Co3Ti3SiGe2 [P-6] / WC / magnetic moment: 0.0 μB per atom
TiS3, neutral S vacancy (3-fold site) in a sheet, 32-atom cell, S-rich / r²SCAN / formation energy: 0.3 eV
GaAlInScO6 [R3] / PBEsol / mean electronic relative permittivity: 4.407 / long-wavelength refractive index (mean over directions): 2.099 / birefringence (extraordinary less ordinary index): -0.077
In2B(001) surface [Pnnm], 9.5-Å-thick slab / PBE+D4 / density of states within about 0.2 eV of the Fermi level: 0.425 states/eV per atom
AlGaP2 [P3m1], neutral Al vacancy, 36-atom supercell / PBE / net spin moment of the cell: 1.086 μB / largest spin moment on one atom: 0.204 μB
chalcopyrite GaAgS2(110) surface [I-42d], 4.1-Å-thick slab / HSE06+D3(BJ)-ATM / calculated band gap: 3.5 eV; vs expt.: bulk GaAgS2 (chalcopyrite, I-42d): band gap 2.7 eV (298 K)
pyrite-type PdSe2(001) surface, 12.5-Å-thick slab / r²SCAN / density of states within about 0.2 eV of the Fermi level: 0.419 states/eV per atom
Mo2AsP(010) surface [Pmc21], 12.8-Å-thick slab / PET-MAD-S 1.6 (machine-learned potential) / surface energy: 2.4 J/m²